Computed values

| Compound | Space group | Case | Method | Magnetic moment [Bohr magnetons per atom] |
|---|---|---|---|---|
| (001)-oriented CoFe4 surface | Fmmm | thickness t = 9.9 Å | r2SCAN+rVV10 | 2.59 |